The reaction C2H2(g) → C2H2* (addition to dangling bonds; one C atom bonds to each site) at two top atoms that surface each other across a trough (bare Si and bare Si) on otherwise H-terminated Si(110) (1.25 nm² simulation cell) was studied in rev-vdW-DF2//r2SCAN+rVV10 (remark: not checked against measurements; its electronic state is in doubt), where its binding energy before reaction (negative if bound) equals -0.15 eV.